DFT results

We ran vdW-DF-cx on C$_\text{N}$ in 2H-aluminium nitride (doped with 12.5% carbon and biaxially strained by -0.5% in the (0001) plane) (remark: doubtful) and found that its net spin moment of the cell is 1 μB. When a neutral H interstitial in W2Mo2Ge3Si5 in Pm (24-atom cell) is calculated with optB88-vdW, the density of states within about 0.4 eV of the Fermi level is 0.182 states/eV per atom. We ran DFT-PBE on V$_\text{As}^{×}$ in ordered W$_{0.5}$Mo$_{0.5}$P$_{1.5}$As$_{0.5}$ in Cm, no. 8 (vs. pure elements, 36 atoms/cell) and found that its formation energy is 1.35 eV. We ran DFT-r2SCAN on a (110)-oriented rock-salt cadmium(II) selenide surface (d$_{slab}$ = 9.9 Å) and found that its work function is 5.04 eV. When As$_\text{C}$ (site 2 of 2) in Si$_{2}$CGe in P3m1, no. 156 (1/8 substitution) is calculated with DFT (LDA), the density of states within about 0.4 eV of the Fermi level is 0.129 states/eV per atom. We ran DFT-PBE on ScNi$_{6}$C$_{2}$S$_{2}$ in Pm, no. 6 (remark: doubtful: it includes the strain energy of another functional's geometry) and found that its formation energy is -0.21 eV/atom. We ran DFT-PBEsol on a (001)-oriented rock-salt NaCl surface in Fm$\bar{3}$m, no. 225 (d$_{slab}$ = 8.4 Å) and found that its electron affinity is 1.68 eV. Measurements on NaCl (rock salt, Fm-3m) find an electron affinity of 0.5 eV (single crystal, from lowering of Na work function at Na colloids in NaCl, photoconductivity versus photoemission threshold). We ran RPBE on Ta$_\text{V}$ in C15 ZrV$_{2}$ in Fd$\bar{3}$m, no. 227 (1/16 substitution) (remark: doubtful) and found that its density of states within about 0.4 eV of the Fermi level is 1.791 states/eV per atom. We ran PBE+D3(BJ) on a nanosheet of Lu1 Nb1 S6 in No. 6 (N = 2 layers) (remark: doubtful) and found that its work function is 5.87 eV. We ran DFT-PBE on a (110)-oriented indium metal surface in I4/mmm, no. 139 (d$_{slab}$ = 19.5 Å) and found that its surface energy is 0.36 J/m2. In the lab, In (I4/mmm) shows a mean surface energy of 0.6 J/m². When ordered AlIn$_{0.5}$Ga$_{1.5}$AsN$_{2}$ in P1, no. 1 is calculated with DFT-PBEsol (remark: doubtful), the static dielectric constant is 14.5. We ran DFT-PBEsol on V$_\text{Ge}^{×}$ in rutile germanium(IV) oxide (simulation box of 24 atoms) (remark: doubtful: the moment doesn't fit the electron count, so bands are partly filled on this k-mesh) and found that its net spin moment of the cell is 3.657 μB and its largest spin moment on one atom is 0.494 μB. When LaYTa$_{2}$O$_{8}$ in P2, no. 3 is calculated with HSE06@PBE, the theoretical widest gap near the Fermi level is 5.857 eV and the theoretical gap between filled and empty levels is 5.857 eV. When PbGe$_{2}$Si$_{3}$C$_{6}$ in P31m, no. 157 is calculated with HSE06@PBE, the theoretical band gap is 2.64 eV. When a (11$\bar{2}$0)-oriented ordered HgSe$_{0.5}$Te$_{0.5}$ surface in P3m1, no. 156 (d$_{slab}$ = 8.8 Å) is calculated with HSEsol, the theoretical band gap is 1.44 eV. We ran PBE+D3 on the (110) surface of rock-salt ZnO in Fm-3m (6.1 Å film) and found that its ionization potential is 5.31 eV. Measurements on ZnO (P63mc) find an ionisation energy of 7.82 eV (photothreshold). We ran DFT (LDA) on V$_\text{Ge}^{×}$ (site 4 of 9) in ordered Ge$_{0.9}$Si$_{0.1}$ in Cm, no. 8 (simulation box of 30 atoms) (remark: doubtful) and found that its net spin moment of the cell is 0.107 μB and its largest spin moment on one atom is 0.022 μB. We ran DFT-PBE on a (001)-oriented CrB-type ZrNi surface (d$_{slab}$ = 6.1 Å) and found that its mean distance to the nearest neighbour is 2.581 Å, its distance between the film's outermost nuclei is 3.877 Å and its shortest distance between two atoms is 2.569 Å. When B$_\text{C}$ in MAX-phase Ti$_{2}$GaC (25% B doping) is calculated with DFT-PBEsol, the lattice constant a is 3.063 Å, the lattice constant c is 13.37 Å, the mean distance from the doped site to its 6 nearest neighbours is 2.154 Å and the change in volume per atom is 1.765 %. When ordered In$_{0.5}$Ga$_{0.5}$S$_{0.75}$Te$_{0.25}$ in Cm, no. 8 is calculated with HSE06@PBE, the theoretical band gap is 1.34 eV. We ran HSE06@PBE on corundum-type diindium trisulfide and found that its theoretical smallest direct gap is 1.303 eV. Experiment gives In2S3 (β, tetragonal, spinel type, I41/amd) a smallest direct gap of 2.03 eV. When a (001)-oriented magnesium titanium trioxide surface in C2/m, no. 12 (d$_{slab}$ = 19.1 Å) is calculated with DFT-PBE, the theoretical smallest direct gap is 2.844 eV. Measurements on bulk MgTiO3 (R-3) find a band gap of 3.7 eV (298 K). We ran MACE-MPA-0 (machine-learned potential) on Si$_{8}$GeC$_{5}$Sn$_{2}$ in Cm, no. 8 and found that its shear modulus (Hill average) is 35.54 GPa, its Young's modulus (Hill average) is 93.87 GPa, its highest zone-centre vibration of the computed cell is 741.4 cm⁻¹ and its energy of mixing from Si4Ge3Sn and Si4C3Sn in the P3m1 structure is 74.36 meV/atom. We ran DFT-PBEsol on WRh$_{3}$ in P6$_{3}$/mmc, no. 194 and found that its theoretical band gap is 0.00 eV. We ran SevenNet-0 (machine-learned potential) on N$_\text{C}$ (site 3 of 4) in ordered SnSi$_{1.5}$Ge$_{0.5}$C$_{2}$ in Cm, no. 8 (1/12 substitution) and found that its substitution energy is -1.01 eV. When TaWS2Se2 in P-6m2 is calculated with PBE+D3(BJ), the elastic constant C44 is 15.84 GPa and the Poisson's ratio (Hill average) is 0.233. When TaWMo$_{2}$ in Cmm2, no. 35 is calculated with DFT-PBE (remark: without LO-TO splitting), the highest zone-center phonon is 242 cm-1. When O$_\text{i}^{×}$ in calcium zirconium trioxide in P3m1, no. 156 (+2% biaxial strain in the (0001) plane of the ordered structure, 30-atom supercell, referenced to the pure elements) is calculated with DFT-r2SCAN (remark: doubtful: it includes the strain energy of another functional's geometry), the formation energy is 0.71 eV. When a (100)-oriented In$_{2}$PBr surface in Pmn2$_{1}$, no. 31 (d$_{slab}$ = 4.1 Å) is calculated with RPBE, the ionization potential is 5.11 eV. When CdHg$_{2}$Zn$_{3}$Te$_{6}$ in P3m1, no. 156 is calculated with DFT (LDA), the lattice constant a is 4.393 Å and the lattice constant c is 21.69 Å. When the (010) surface of HfTiMo2C4 in C2/m (4.7 Å film) is calculated with DFT-r2SCAN, the work function is 4.04 eV. When a (11$\bar{2}$0)-oriented ordered Zr$_{0.5}$Ti$_{0.5}$N surface in P$\bar{6}$m2, no. 187 (d$_{slab}$ = 9.1 Å) is calculated with PW91, the density of states within about 0.2 eV of the Fermi level is 0.531 states/eV per atom.